{"compound": "the gas-phase dissociative ionization e⁻ + SnCl2 → SnCl⁺ + Cl + 2 e⁻", "method": "B2GP-PLYP-D3(BJ)//ωB97X-D3(BJ)", "remark": "not checked against measurements", "thermodynamic energy threshold E_thr at 0 K [eV]": 11.03}
{"compound": "(3-dimethylaminopropyl)dimethylindium adsorbed on bare amorphous InGaZnO4", "system": "coverage 0.86 per nm², reacted: split into InC6H15N (on O) and CH3 (on In), 1 In-C bond opened", "method": "RPBE-D3//r²SCAN+rVV10", "remark": "not checked against measurements; one small patch, and a learned potential made the glass; other products may be lower", "reactive adsorption energy from the gas (negative if exothermic) [eV]": -2.38}
{"compound": "pristine Mo(110)", "system": "surface Mo atom (bonded to 10 Mo, and to C of the adsorbate; 0.1 Å above the adsorbate-free surface's top heavy atom; one of 2 alike) beside intact adsorbed 3-hexyne, adsorbed at a surface density of 0.89 × 10¹⁴ per cm²", "method": "RPBE ΔSCF on r²SCAN+rVV10 geometries", "remark": "its lab check passed, but had no case like this", "Mo 3d5/2 BE (vs. E_F, one-point calibration to experiment) [eV]": 227.84, "Mo 3d5/2 core-level shift with respect to the substrate line [eV]": -0.06}
{"compound": "Al-Mo compound Al₈Mo₃", "space_group": "C2/m, No. 12", "system": "off-center Cl_Mo, Mo (2a) site, unit cell with β = 101°", "method": "r2SCAN", "remark": "not checked against measurements", "formation energy relative to the most stable Cl site in the extreme Al-rich limit, where a native defect has zero formation energy [eV]": 0.31, "formation energy relative to the most stable Cl site in the extreme Mo-rich limit, where a native defect has zero formation energy [eV]": 1.60, "ΔE_f relative to the most stable Cl site (midpoint chemical potentials) [eV]": 0.31}
{"compound": "N-incorporated SiO₂ on Si(001)", "system": "Si atom (bonded to 3 O at 1.60 to 1.63 Å and 1 Se at 2.22 Å; bonded to the added Se; 2.2 Å into the amorphous SiO2 from the interface) at an N dangling bond (backed by two Si) with Se in place of the N (charge 0; 2.1 Å into the amorphous SiO2 from the interface) in a stack", "method": "HSE06 ΔSCF", "remark": "atoms' shifts narrowly missed their lab check; one small model of the interface; the frozen core made Si's shifts 12% too large in test molecules", "change in the same atom's Si 2p binding energy on introducing the defect [eV]": -0.05}
{"compound": "free-standing ZrO₂ slab (parent phase: tetragonal P42/nmc, orientation: (001), cation layers: 6)", "system": "indexing cell 3.6 Å × 3.6 Å × 5.2 Å, H₂O uptake of 2 per 26 Å² per side", "method": "r²SCAN+rVV10", "remark": "not checked against measurements; the film left that phase as it relaxed, and what it became depends on the search", "average M–H₂O bond length for surface H₂O coordinated to 1 cation [Å]": 2.37, "avg. H₂O Bader charge (at the surface, bound to 1 cation) [e]": 0.01}
{"compound": "a Ge dangling bond (backed by two Ge and one O) with added H near the interface of SiO2 on Ge(001)", "system": "0.6 Å into the Ge from interface 1", "method": "r2SCAN", "remark": "one site in one model; a lower structure may be missing; not checked against measurements", "binding energy with respect to atomic H (positive = exothermic binding), q = 0 → 0 [eV]": 3.16, "BE relative to gas-phase atomic H (E_F − E_V = 0 in Ge, positive = favorable binding) [eV]": 2.97, "H detachment energy to a free atom (electron chemical potential at Ge midgap, positive if bound) [eV]": 2.84, "binding energy E_b with respect to a free H atom (E_F at the Ge CBM, E_b > 0 if bound) [eV]": 2.71}
{"compound": "H-covered GaN(0001)", "system": "reaction Ga(CH3)3(g) + H* → Ga(CH3)2* + CH4(g) (exchange with a surface group; the molecule's C atom bonds to the surface group's H atom, and the rest of the molecule stays on the surface) at a surface Ga atom, H on three top atoms in four, 1.05 nm² cell", "method": "HSE06-D3(BJ)//r²SCAN+rVV10", "remark": "not checked against measurements; other bonds change too; the product isn't quite the equation's", "activation energy of the reverse reaction starting from the adsorbed products [eV]": 0.92}
{"compound": "amorphous In-Ga-Zn oxide (In:Ga:Zn = 4:2:3)", "system": "O atom (bonded to 1 In, 1 Ga and 2 Zn; 3.81 Å from the defect) at interstitial H (charge -1; as a hydroxyl; nearest metals Zn at 2.3 Å, Zn at 2.5 Å, Zn at 2.7 Å, In at 2.7 Å and In at 2.8 Å)", "method": "r2SCAN", "remark": "such values missed their lab check; a learned potential made the glass; it may ionize in a larger cell; metals trap two of the electrons, and in HSE06 such forms are almost never as stable as charge +1", "C_Q (e²qQ/h) of ¹⁷O [MHz]": -1.82, "electric field gradient asymmetry parameter": 0.68}
{"compound": "gas-phase dissociative ionization e⁻ + Mo(MeCp)(CO)(NO) → Mo(MeCp)(CO) + NO⁺ + 2 e⁻", "method": "r²SCAN-D4//ωB97X-D3(BJ)", "remark": "not checked against measurements; a ground state's spin is unsure", "thermodynamic energy threshold E_thr at 0 K [eV]": 13.34}
{"compound": "the gas-phase dissociative ionization e⁻ + SbF5 → SbF4 + F⁺ + 2 e⁻", "method": "r²SCAN-D4//ωB97X-D3(BJ)", "remark": "not checked against measurements", "thermodynamic energy threshold E_thr at 0 K [eV]": 21.67}
{"compound": "gas-phase protolytic ligand exchange between TiCl₄ and (CH₃)₂NNH₂ forming Ti(CH₃N(CH₃)NH)Cl₃ and HCl", "method": "transition-state theory with Eckart tunneling on ωB97M-V//ωB97X-D3(BJ)", "remark": "this method missed its lab check on rates", "decadic logarithm of the fraction of reactive collisions in the infinite-pressure limit at 100 °C": -7.2, "decadic logarithm of the fraction of reactive collisions in the infinite-pressure limit at 200 °C": -6.9, "decadic logarithm of the fraction of reactive collisions in the infinite-pressure limit at 300 °C": -6.6, "decadic logarithm of the fraction of reactive collisions in the infinite-pressure limit at 400 °C": -6.4}